Simulation summary

CuAl2-type NiTa2 (I4/mcm, No. 140); DFT (r2SCAN); E_form -0.24 eV atom⁻¹
ordered CuGa0.5Al0.5O2 (P-3m1, No. 164); vdW-DF-C09 (remark: doubtful: it includes the strain energy of another functional's geometry); E_form -1.84 eV atom⁻¹
Br2N2VY (R3m, No. 160); DFT-PBE (remark: doubtful: it includes the strain energy of another functional's geometry); E_form -1.29 eV atom⁻¹
Ba2CuSe6Te (I4/m, No. 87); PET-OMat-S (machine-learned potential); E_form -0.82 eV atom⁻¹